Simulation summary

Formula, Space group, Theory, Calculated band gap [eV]
Na3GaP2, Ibam, r²SCAN, 1.47